First-principles data

When a neutral Ga vacancy (VGa) in NbMo2Ga2B4 (No. 71) is calculated with r2SCAN meta-GGA, the change of the net moment by a vacancy is 0.00 μB. We ran r2SCAN meta-GGA on a neutral N vacancy (VN) in Ti7Nb2N9 (No. 166) and found that its change of the net moment by a vacancy is 0.00 μB. When a neutral Ag vacancy (VAg) in K4AgAsSe (No. 160) is calculated with r2SCAN+rVV10, the change of the net moment by a vacancy is 1 μB. When a neutral In vacancy (VIn) in HgIn2Se4 (No. 121) is calculated with r2SCAN+rVV10, the change of the net moment by a vacancy is 1 μB. When a neutral Hf vacancy (VHf) in HfPtSi (No. 62) is calculated with r2SCAN meta-GGA, the change of the net moment by a vacancy is 0.00 μB. When a neutral Ce vacancy in CeTh3O8 (Pm-3m) is calculated with r2SCAN meta-GGA, the change of the net moment by a vacancy is 2 μB. When a neutral Bi vacancy (VBi) in BiSe2 (No. 12) is calculated with r2SCAN+rVV10, the change of the net moment by a vacancy is 0.00 μB. When a neutral O vacancy (VO) in K5Ba3Bi4Zr4O24 (No. 215) is calculated with r2SCAN meta-GGA, the change of the net moment by a vacancy is 0.00 μB.